First-principles data

formula; symmetry; system; theory; remark; result; lab value
Al3B4N6As; R3m, No. 160; -; r²SCAN; doubtful: a label or description may not fit the structure that was computed; distance from As to its farthest first-shell neighbor 1.937 angstrom; -
CuNiO2; C2/m, No. 12; spins up-up-down; r²SCAN; -; net spin moment 0.09 μ_B/atom; -
titanium monosulfide; P-6m2, No. 187; +0.8% biaxial strain in the (11-20) plane; HSE06; -; computed electronic band gap 0.00 eV; -
Mg3TiRh4; P4/mmm; -; PBEsol+DMFT; -; "maximum long-time d-shell magnetic moment in the paramagnetic phase 0.053 μ_B; maximum instantaneous local moment of a d shell 1.543 μ_B; QP mass enhancement 1.111"; -
ZrAgSi2; P4/nmm, No. 129; -; PET-OMat-S (machine-learned potential); without LO-TO splitting; highest-frequency Γ mode without LO–TO splitting 312 1/cm; -
Co4Ga3Al; R-3m, No. 166; -; PBEsol; -; "stiffness matrix element C33 378.6 GPa; stiffness matrix element C44 75.33 GPa; polycrystalline Poisson's ratio ν (Hill average) 0.309; longitudinal sound velocity vl (polycrystalline) 6.070 km s⁻¹; shear sound speed (polycrystalline) 3.190 km s⁻¹; Debye temperature ΘD from the average sound velocity 472.0 K"; -
Zr9Pd11; I4/m, No. 87; at 8 GPa; r²SCAN; -; V/N 17.5 Å³ per atom; -
In2Ga5P7; R3m; +3% uniaxial strain along [0001]; r²SCAN; -; "harmonic mean of the directional hole effective masses 0.307 m₀; E_strained − E_unstrained 9.083 meV atom⁻¹; uniaxial tensile stress (negative in compression) 4.537 GPa"; -
Pb3Hg4STe6; R3m, No. 160; -; PBEsol; -; V/N 37.8 Å³ per atom; -
LaRh2O6; P-31m; +2.4% biaxial strain in the (10-10) plane, other dimensions held; PBEsol; -; net spin moment 0.31 μ_B/atom; -
lithium orthovanadate; P2/c, No. 13; -1% uniaxial strain along [010]; LDA; -; effective mass of electrons 3.17 m₀; -
CsKNaSb; P-3m1, No. 164; -; LDA; -; enthalpy of formation -0.56 eV atom⁻¹; -
Zr2TiWSi4; Pm, No. 6; -; r²SCAN; -; mean distance d_avg of the 7 nearest atoms from the W site 2.658 angstrom; -
NaAuTe2; C2/m, No. 12; +1% biaxial strain in the (001) plane; WC; -; computed electronic band gap 0.00 eV; -
MnPtCo3Ni3; Amm2; on the lattice of MnFeCo3Ni3; PBEsol; -; "DOS near EF (about ±0.2 eV) 1.340 states/eV per atom; spin polarization around the Fermi energy -17.79 %; largest on-site spin moment 2.670 μ_B"; -
WNbO4; I41md, No. 109; on the lattice of WVO4; revTPSS; -; DOS near EF (about ±0.4 eV) 0.290 states/eV per atom; -
MgSnAs2O8; C2/m, No. 12; -; r²SCAN; -; effective mass of electrons 0.38 m₀; -
Ga4Al2P3As3; Pm, No. 6; -; PBEsol+D3(BJ); doubtful; effective mass of electrons 0.19 m₀; -
SrLaCu2Ga12; I4/mmm; -; GAM; -; DOS near EF (about ±0.4 eV) 0.271 states/eV per atom; -
HfNb3N2; P4mm, No. 99; on the lattice of HfW3N2; r²SCAN; -; "DOS near EF (about ±0.2 eV) 0.596 states/eV per atom; arithmetic mean of the Voigt and Reuss shear moduli 123.5 GPa; VRH-averaged elastic modulus E 327.4 GPa; stiffness matrix element C11 487.8 GPa; stiffness matrix element C12 224.1 GPa; stiffness matrix element C13 228.2 GPa"; -
Ba2ZnAsBi; P21/m, No. 11; -2% biaxial strain in the (010) plane; PBEsol; -; V/N 33.7 Å³ per atom; -
rhombohedral Bi2Te3; R-3m; +2.4% uniaxial strain along [0001]; LDA; doubtful: the gap is so narrow that the bands may be inverted; harmonic mean of the directional hole effective masses 0.066 m₀; unstrained Bi2Te3 (R-3m): hole mass = 0.21 m_e (300 K)
CoCu2; P-3m1, No. 164; +1.5% biaxial strain in the (0001) plane; LDA; -; orbital contribution to the magnetic moment of the most magnetic element 0.081 μ_B; -
scheelite-type calcium molybdate; -; -; vdW-DF2; -; harmonic mean of the directional hole effective masses 2.356 m₀; -